Calculated properties

Formula, Case, Functional, Cl-C distance at the transition state (a bond that the reaction breaks) [Å], Lower bound on the transition state's imaginary frequency [cm-1]
TiC(100) at zero adsorbate coverage, "etch step CCl4(g) → CCl3 (on 2 Ti) + Cl (on 1 Ti), where the CCl3 is held only through its Cl, with no bond from its C to the surface (CCl4 breaking its C-Cl bond), 1.21 nm² cell", r2SCAN+rVV10, 2.34, 188